Q: What does HSE06 give for a molybdenum dopant on a niobium site in B-niobium pentoxide?
A: The zero phonon line (hole capture at charge 0) is 2.93 eV, the relaxation energy (hole capture at charge 0) is 1.10 eV, the mean phonon energy (hole capture at charge 0) is 83 meV, the lower bound on the Huang Rhys factor (hole capture at charge 0) is 13.2, the classical barrier to nonradiative capture (hole capture at charge 0) is 0.77 eV and the emission peak if radiative (hole capture at charge 0) is 1.84 eV.

Q: What does HSE06 give for a molybdenum dopant on an aluminum site in ordered Ga0.125Al0.875N [No. 8] (ordered compound, not a random alloy, Wyckoff site 4b, 4 × N at d_avg = 1.89 Å)?
A: The zero phonon line (electron capture at charge +2) is 3.64 eV, the relaxation energy (electron capture at charge +2) is 0.71 eV, the mean phonon energy (electron capture at charge +2) is 95 meV, the lower bound on the Huang Rhys factor (electron capture at charge +2) is 7.5, the classical barrier to nonradiative capture (electron capture at charge +2) is 3.02 eV and the emission peak if radiative (electron capture at charge +2) is 2.93 eV.